Simulation summary

Experimentally, ZnO (zincite, P63mc) has an electron mobility of 200 cm²/(V s) (lattice mobility). Calculations on ZnO (space group F-43m) with PBEsol on HSE06 bands+SOC yield an orientation-averaged electron mobility at 300 K of 308.6 cm²/Vs.